Computed values

[DFT-PBEsol] PtCuAl in #164, Pd dopant on a Pt site (Pd_Pt), on 1 of 12 sublattice sites: DOS near EF (about ±0.4 eV) = 0.345 states/eV per atom
[HISS] Hf4SiN3 in #194 (remark: doubtful: the k-mesh, or the interpolation on it, may be too coarse): DOS near EF (about ±0.4 eV) = 0.302 states/eV per atom
[TM] La4Pt2Pd6Al7Ni in #5, near configuration: DOS near EF (about ±0.4 eV) = 0.714 states/eV per atom
[optB88-vdW] ZrRuP in #157 (remark: doubtful: the average over energy may be far from the value at the Fermi level itself, and can even change the other way): DOS near EF (about ±0.4 eV) = 0.522 states/eV per atom
[DFT (LDA)] Y3Ag2Al7 in #12: DOS near EF (about ±0.4 eV) = 0.371 states/eV per atom
[hybrid DFT (HSE06)] La2ScPd4Sb3 in #115, Ag dopant on a Pd site (Ag_Pd) (site 2 of 3), 12.5% Ag substitution: DOS near EF (about ±0.4 eV) = 0.350 states/eV per atom
[BLYP] BaIr2In9 in P6/mmm, Ru substituting for Ir, 1 in 4: DOS near EF (about ±0.4 eV) = 0.271 states/eV per atom
[HISS] Ta2WMo2S10 in Cm: DOS near EF (about ±0.4 eV) = 0.212 states/eV per atom
[hybrid DFT (HSE06)] SrMg6Ag2 in #123, Y dopant on a Sr site (Y_Sr), on 1 of 4 sublattice sites: DOS near EF (about ±0.4 eV) = 0.358 states/eV per atom
[DFT (LDA)] Ti4NbMo3C4 in #160, neutral Mo-on-Ti antisite (Mo_Ti) (site 1 of 2), 24-atom simulation cell: DOS near EF (about ±0.4 eV) = 0.808 states/eV per atom
[r²SCAN+rVV10] Heusler MnCo2Ge, Sn dopant on a Co site (Sn_Co), on 1 of 16 sublattice sites: DOS near EF (about ±0.4 eV) = 0.316 states/eV per atom, spin polarization P close to the Fermi level = 38.39 %, net magnetic moment of the simulation cell (spin only) = 44.67 μ_B, highest spin magnetic moment among all atomic sites = 3.439 μ_B
[r²SCAN+rVV10] La2MnCo3As4 in #115, Ge dopant on an As site (Ge_As) (site 2 of 3), on 1 of 16 sublattice sites (remark: not the ground state; doubtful: the cells may differ in a second way, such as a distortion that only some of them made, so their differences needn't come from the stated change): DOS near EF (about ±0.4 eV) = 0.465 states/eV per atom, spin polarization P close to the Fermi level = -19.88 %, highest spin magnetic moment among all atomic sites = 3.997 μ_B
[DFT-PBEsol] LaAuZn2Si in #5: DOS near EF (about ±0.4 eV) = 0.371 states/eV per atom
[r²SCAN+rVV10] Ni5AgIn9 in P31m, Cd substituting for In (next to 1 Ag, 6 In and 4 Ni), 5.56% Cd: DOS near EF (about ±0.4 eV) = 0.311 states/eV per atom
[r²SCAN+SOC] Sr3PdP4 in #71: DOS near EF (about ±0.4 eV) = 0.257 states/eV per atom
[r²SCAN+rVV10] ZrWMo2S8 in P3m1, La substituting for Zr, 1 in 4: DOS near EF (about ±0.4 eV) = 0.111 states/eV per atom
[AM05] Mn3CoAl4 in #123: DOS near EF (about ±0.4 eV) = 0.560 states/eV per atom, spin polarization P close to the Fermi level = -32.75 %, highest spin magnetic moment among all atomic sites = 2.431 μ_B
[DFT-PBEsol] Nb6RuIn in Pm-3, Ir substituting for Ru, 1 in 4: DOS near EF (about ±0.4 eV) = 0.817 states/eV per atom
[r²SCAN-L] MgZr2As2 in #127, W dopant on a Zr site (W_Zr), on 1 of 12 sublattice sites: DOS near EF (about ±0.4 eV) = 0.537 states/eV per atom
[r²SCAN+SOC] NbPdCu4 in #216, neutral vacant Cu site (Va_Cu), 24-atom simulation cell: DOS near EF (about ±0.4 eV) = 0.492 states/eV per atom
[hybrid DFT (HSE06)] PdTe2 in P-3m1, Cd substituting for Pd, 16.7% Cd: DOS near EF (about ±0.4 eV) = 0.368 states/eV per atom
[hybrid DFT (HSE06)] CaNi4B in P6/mmm, Ga substituting for B, 1 in 6: DOS near EF (about ±0.4 eV) = 0.378 states/eV per atom
[hybrid DFT (HSE06)] Hf2WPt in #65: DOS near EF (about ±0.4 eV) = 0.518 states/eV per atom
[hybrid DFT (HSE06)] RuNiAl2 in P4/mmm: DOS near EF (about ±0.4 eV) = 0.154 states/eV per atom